First-principles data

hexagonal lanthanum(III) oxide (P-3m1), pair made of a F-on-O substitution and the La vacancy, -3 charge state, spin-1/2, at the O site with 4 La neighbors at an average distance of 2.39 Å, near-Cs symmetry | DD-PBE0 on HSE06 geometries | net spin on all the F atoms: 0.06 electrons | net spin on all the La atoms: 0.50 electrons | net spin on all the O atoms: 0.44 electrons
wurtzite GaN (P63mc), Fe on Ga's site next to interstitial F, charge -1, spin 5/2, about Cs symmetry | HSE06 hybrid DFT | net spin on all the F atoms: 0.07 electrons | net spin on all the Fe atoms: 4.16 electrons | net spin on all the Ga atoms: 0.08 electrons | net spin on all the N atoms: 0.69 electrons